Q: What does rev-vdW-DF2 give for Hf-doped 2H-MoS2 monolayer (free-standing) with Hf replacing Mo and a neighbouring adsorbed H atom (remark: the same atoms are lower as another defect; not checked against measurements)?
A: The formation energy when neutral (from hcp Hf, H2 gas and bcc Mo) is 0.10 eV.